{"formula": "AgBiTe2", "sg": "R3m", "case": "temperature: 300, bands: hse06, doping: 20", "xc": "Boltzmann transport at a constant relaxation time (r²SCAN's bands fitted to HSE06's, with spin-orbit coupling)", "Seebeck coefficient with 10²⁰ electrons per cm³ at 300 K from the bands alone [μV/K]": -37, "conductivity mass with 10²⁰ electrons per cm³ at 300 K [mₑ]": 0.25, "complexity factor with 10²⁰ electrons per cm³ at 300 K": 1.1, "peak power factor with electrons at 300 K for 10 fs [μW/(cm K²)]": 2.3, "peak power factor with electrons at 300 K for 10 fs along the best axis [μW/(cm K²)]": 3.6, "ratio of the best axis's peak power factor with electrons at 300 K to the worst axis's at that doping": 2.4}
{"formula": "SrSnBi2", "sg": "I-42d, no. 122", "case": "temperature: 300, bands: hse06, doping: 20", "xc": "Boltzmann transport at a constant relaxation time (r²SCAN's bands fitted to HSE06's, with spin-orbit coupling)", "Seebeck coefficient with 10²⁰ electrons per cm³ at 300 K from the bands alone [μV/K]": -10, "conductivity mass with 10²⁰ electrons per cm³ at 300 K [mₑ]": 0.58, "complexity factor with 10²⁰ electrons per cm³ at 300 K": 1.7, "Seebeck coefficient with 10²⁰ holes per cm³ at 300 K from the bands alone [μV/K]": 9, "conductivity mass with 10²⁰ holes per cm³ at 300 K [mₑ]": 0.30, "complexity factor with 10²⁰ holes per cm³ at 300 K": 1.3}